Calculated properties

gaseous GaCl2(OCH2CF3), name: dichloro(2,2,2-trifluoroethoxo)gallium | binary-encounter-Bethe (BEB) theory on G0W0 levels//ωB97X-D3(BJ) (remark: not checked against measurements) | Maxwellian electron-impact ionization rate coefficient at T_e = 2 eV 1.8e-16 m³/s | Maxwellian electron-impact ionization rate coefficient at T_e = 3 eV 2e-15 m³/s | Maxwellian electron-impact ionization rate coefficient at T_e = 5 eV 1.6e-14 m³/s | Maxwellian electron-impact ionization rate coefficient at T_e = 10 eV 9.7e-14 m³/s
tetragonal perovskite BaO3Ti, K_i defect, in the growth that favours it most, with chemical potentials relative to the elements of 0 eV for K | r2SCAN with HSE06 band edges + a hydrogenic model with r2SCAN's band mass (remark: the perfect host is probably unstable at 0 K; a lower state may be missing; not checked against measurements) | E_f(q = 0, E_F = E_VBM) 6.43 eV
gas-phase conversion of BBr(OH)2 to B(OH)3 via protonolysis by H2O with release of HBr | transition-state theory with Eckart tunneling on ωB97M-V//ωB97X-D3(BJ) (remark: this method missed its lab check on rates) | log10 of the reaction efficiency k/k_coll at 100 °C in the high-pressure limit -8.7 | log10 of the reaction efficiency k/k_coll at 200 °C in the high-pressure limit -7.7 | log10 of the reaction efficiency k/k_coll at 300 °C in the high-pressure limit -7.0 | log10 of the reaction efficiency k/k_coll at 400 °C in the high-pressure limit -6.6
substitutional Mn at the Al site of the Σ5 (210)[001] symmetric tilt grain boundary in CsCl-type NiAl, one solute atom per 0.73 nm² | r2SCAN meta-GGA (remark: not checked against measurements) | E_seg at the most stable segregation site, relative to a substitutional site in bulk NiAl (negative if bound) -0.38 eV
amorphous InGaZnO4 quenched at 3 K/ps, In atom (neighbours O at 2.03, 2.11 and 2.18 Å; H at 1.77 Å; nearest metal In at 3.06 Å; 1.77 Å from the defect) at an O vacancy with one H 2.5 Å away (charge 0; as H on metal; the missing O was bonded to 3 In; the metals nearest to the vacant site are In at 2.1 Å, In at 2.1 Å, In at 2.2 Å, Zn at 2.9 Å and Ga at 3.5 Å) | LAK on r2SCAN geometries (remark: not checked against measurements; a learned potential made the glass; it may ionize in a larger cell; the isotropic part lacks core polarization; this form is never the stable one in HSE06) | ¹¹⁵In Fermi contact hyperfine coupling 387 MHz | ¹¹⁵In hyperfine coupling tensor principal component (smallest in magnitude) 348 MHz | principal ¹¹⁵In hyperfine coupling constant of intermediate magnitude 351 MHz | ¹¹⁵In A-tensor principal value (largest by absolute value) 462 MHz
solid Fe(C7H7O2)2 (C7H7O2 has SMILES COC([O-])=C1C=CC=C1), molecular crystal, space group C2/c, 4 formula units per primitive cell | r2SCAN+rVV10//rev-vdW-DF2 (remark: the same calculation in rev-vdW-DF2 missed its lab check on differences between like compounds) | electronic energy change on sublimation (no vibrational terms) 134.5 kJ/mol | subl. enthalpy (298 K, ΔE_static − 2RT approximation) 129.5 kJ/mol
ordered Hf0.5Zr0.5O2 (Pc), La_Zr–Sr_Hf, polar orthorhombic phase, Hf and Zr in alternate (001) planes, charge -1 | r2SCAN meta-GGA | Bader atomic charge at a single O site (distance to defect centre: 1.7 Å) -0.76 e | Bader atomic charge at a single O site (distance to defect centre: 1.9 Å) -1.34 e | Bader atomic charge at a single O site (distance to defect centre: 2.3 Å) -1.30 e | Bader atomic charge at a single O site (distance to defect centre: 2.8 Å) -1.33 e | average Bader charge of 2 O atoms 3.0 Å from the defect center -1.31 e | Bader atomic charge at a single O site (distance to defect centre: 3.1 Å) -0.74 e
gaseous VCp(OH)⁻, quintet, anion of: (cyclopentadienyl)(hydroxo)vanadium | ωB97X-D3(BJ) (remark: the ion is at best metastable) | Hirshfeld charge on V -0.19 e | q_Hirshfeld(Cp) -0.42 e | Hirshfeld charge on the OH ligand -0.39 e | integrated spin density on the V atom (Hirshfeld partitioning) 3.55 | cyclopentadienyl ligand spin population from Hirshfeld analysis 0.34 | OH ligand Hirshfeld spin population 0.10
clean InP(110) slab, O atom (bonded to Ru, and to In of the surface; one of 2 alike) of intact adsorbed RuO4, coverage 0.68 per nm² | HSE06 ΔSCF on r2SCAN+rVV10 geometries (remark: its lab check passed, but had no case like this; partly dissociated, with a bond stretched by over 18%; at best metastable, as a reacted form is lower; less sure, as electrons probably drifted into a level that the hole pulls down) | E_B(O 1s) (adsorbate-free surface E_vac = 0, calibrated to one experimental line) 534.90 eV
pristine Rh(111) slab, band of the C-H stretch of CH3 bonded to two Rh (the higher in wavenumber of 2 such; one mode per cell) at the reacting site after the step OMe* → O* + CH3* (earlier: OMe is adsorbed alone), 1.0 nm² cell | rev-vdW-DF2 (remark: not checked against measurements; the product may have lower forms) | out-of-plane IR intensity per cell 0.4 km/mol
amorphous Ga-Zn mixed oxide with a molar Ga-to-Zn ratio of 2:1, O atom (bonded to 3 Ga; 2.96 Å from the defect) at interstitial H (charge -1; as a hydroxyl; nearest metals Ga at 2.3 Å, Zn at 2.5 Å, Ga at 2.7 Å, Zn at 2.8 Å and Ga at 2.9 Å) | HSE06 on r2SCAN geometries (remark: such values missed their lab check; a learned potential made the glass; metals trap two of the electrons) | C_Q(¹⁷O) 5.86 MHz
c-Si, Ge_Si–Si_i, net spin 0 μB at charge +2 and 1 μB at charge +1 | DD-r2SCAN (remark: one charge is never the lowest (negative U); such values missed their lab check) | vertical emission energy for radiative electron capture at charge state +2 0.30 eV | vertical photoionisation energy for electron release from charge state +1 0.91 eV | E_em for hole capture at q = +1 (vertical, if radiative) 0.23 eV | vertical excitation energy from the VBM to the defect level, initial charge state +2 0.84 eV